A 2D slab of PbAt2 was studied in rev-vdW-DF2, where its E_form equals -0.62 eV atom⁻¹.
Mn4BC in P4/mcc (periodic 1/1 multilayer) was studied in PET-OMat-S (machine-learned potential), where its E_form equals -0.18 eV atom⁻¹.
HfNbPt2Ge2 in Pmn21 was studied in PET-MAD-S 1.6 (machine-learned potential), where its E_form equals -0.78 eV atom⁻¹.
Experiment gives SnS (Pnma) a formation enthalpy of -100 kJ/mol (298 K). Within r2SCAN+rVV10, herzenbergite (SnS) is found to have an E_form of -0.56 eV atom⁻¹.